{"compound": "monoclinic Ge2Sb4SeTe7", "space_group": "Pm", "system": "iodine substituting for tellurium (I_{Te}) (site 2 of 7), 1 in every 14 substituted", "method": "hybrid DFT (HSE06)", "computed HOMO-LUMO gap [eV]": 0.000}
{"compound": "monoclinic Al4TeS3Se2", "space_group": "Cm", "method": "DFT (PBEsol)", "incompressibility [GPa]": 27}
{"compound": "orthorhombic Ni10InSn5", "space_group": "Immm", "method": "DFT (r2SCAN)", "density of states within about 0.4 eV of the Fermi energy [states/eV per atom]": 0.558}
{"compound": "cubic Bi5Se8", "space_group": "F-43m", "method": "OFR2", "density of states within about 0.4 eV of the Fermi energy [states/eV per atom]": 0.397}
{"compound": "Cu3CoSe4", "space_group": "P-43m", "method": "WC", "magnetization M [μB per atom]": 0.22}
{"compound": "Rb2YScS4", "system": "(11-20)-oriented slab, roughly 8 Å in thickness, outermost Rb sites occupied by Na", "method": "hybrid DFT (HSE06)", "EA [eV]": 1.55}
{"compound": "Ba2C2Br", "space_group": "C2/c", "method": "DFT (r2SCAN)", "volume [Å³/atom]": 28.1}
{"compound": "hexagonal CrRu3", "space_group": "P-6m2", "system": "molybdenum substituting for chromium (Mo_{Cr}), 1 in every 9 substituted", "method": "MS-PBEl", "density of states within about 0.4 eV of the Fermi energy [states/eV per atom]": 1.000}
{"compound": "trigonal HfTiN2", "space_group": "P-3m1", "system": "(10-10) surface plane, d_slab = 8.9 Å", "method": "DFT (PBEsol)", "density of states within about 0.2 eV of the Fermi energy [states/eV per atom]": 0.405}
{"compound": "orthorhombic Cs2AuBi", "space_group": "Cmcm", "system": "neutral antisite gold on the cesium sublattice (Au_{Cs}), 32-atom cell, chemical potentials of the pure elements", "method": "r²SCAN+D3(BJ)-ATM", "formation enthalpy [eV]": 1.30}
{"compound": "V5Mo7", "space_group": "C2/m", "system": "(100) surface, 19.4 Å film", "method": "PET-OMAD-S (machine-learned potential)", "surface energy per unit area [J/m²]": 2.94}
{"compound": "Sc2Rh4Pt2B", "space_group": "I4/mmm", "system": "C substituting for B, 1 in 4", "method": "DFT (r2SCAN)", "substitutional energy [eV]": 1.37}